Computed values

According to harmonic transition-state theory on r2SCAN+rVV10//rev-vdW-DF2, conversion of the ring species cyclo[CH2CH2CH2CH2CH2CH]* to cyclo[CH2CH2CH2CH2CHCH]* with release of H* onto Si/Ti-terminated Ti5Si3(0001) (remark: the same calculation in rev-vdW-DF2 missed its lab check on barriers; run without spin, with rev-vdW-DF2's change with spin added; the program warned about an electronic state) has a log10 of the forward rate constant in s⁻¹ (200 °C) of 3.3, a log10 of the forward rate constant in s⁻¹ (300 °C) of 5.0, a log10 of the forward rate constant in s⁻¹ (400 °C) of 6.3 and a log10 of the backward rate constant in s⁻¹ (300 °C, per site at unit coverages) of -2.0.
According to r2SCAN+rVV10, SnSSe (S-Sn-Se from the bottom) on HfSe2 at an upper-layer sliding of 5/12 of the long cell diagonal from AbC CaB stacking (strain-matched to a common lattice, stacking letters run upward with anion sites capitalized, AbC AbC falls at 1/3) (remark: not checked against measurements) has an energy relative to AbC AbC stacking of 11.89 meV per unit cell, an interlayer spacing between the facing atomic planes of 3.121 Å and an electrostatic potential step (vacuum above minus below) of 248.7 mV.